Calculated properties

clean Ir(111), reaction Ru(EtCp)2 → C14H17Ru* + H* (by C-H scission; Ru(EtCp)2 = bis(ethylcyclopentadienyl)ruthenium), 1.02 nm² cell
functional: RPBE//r2SCAN+rVV10
remark: r2SCAN+rVV10 missed its lab check on barriers; a higher saddle may lie on the way; crowded by its periodic images; the adsorbed molecule has a nearly broken bond
E$_{TS}$ − E$_{IS}$, with the adsorbed state as initial state (IS): 1.14 eV